{"compound": "magnesium aluminate spinel", "space_group": "Fd3̄m", "system": "rhodium at the magnesium position", "method": "DD-RSH-CAM", "shortest Rh–O bond length, q = 0 [Å]": 2.06, "magnitude of the Rh displacement from its lattice site for defect charge 0 [Å]": 0.00, "shortest Rh–O bond length, q = -1 [Å]": 2.12, "magnitude of the Rh displacement from its lattice site for defect charge -1 [Å]": 0.09, "shortest Rh–O bond length, q = -3 [Å]": 1.94, "magnitude of the Rh displacement from its lattice site for defect charge -3 [Å]": 0.83}